formula, space group, theory, result
GeP2, Pa-3, r2SCAN, average QTAIM atomic volume of Ge 14.0 Å^3; average QTAIM atomic volume of P 19.6 Å^3
YCo₄Zn₈, "I4/mmm, No. 139", r2SCAN, average QTAIM atomic volume of Y 15.0 Å^3; average QTAIM atomic volume of Co 13.4 Å^3; average QTAIM atomic volume of Zn 14.2 Å^3
Zr₂TcPd, "Fm3̄m, No. 225", r2SCAN, average QTAIM atomic volume of Zr 13.9 Å^3; average QTAIM atomic volume of Tc 23.2 Å^3; average QTAIM atomic volume of Pd 21.0 Å^3
SrCa2Au2, P4/mbm, r2SCAN, average QTAIM atomic volume of Sr 27.5 Å^3; average QTAIM atomic volume of Ca 16.2 Å^3; average QTAIM atomic volume of Au 41.6 Å^3